Simulation summary

Compound; Symmetry; Case; Theory; Result
FeCo2Ir2ZnGa2; Imma, no. 74; -; MACE-MPA-0 (machine-learned potential); mean atomic volume 13.0 Å^3/atom
PrScSb; I4/mmm, no. 139; -; PET-OMat-S (machine-learned potential); mean atomic volume 28.0 Å^3/atom
Ti2NbSe3Te3; P3m1; on the lattice of Hf2NbSe3Te3; r²SCAN+rVV10; calculated E_gap 0.00 eV
Cd2Al2SiGeO8F2; C2, no. 5; uniaxial strain ε = -2.4% along [010]; r²SCAN; mean atomic volume 10.8 Å^3/atom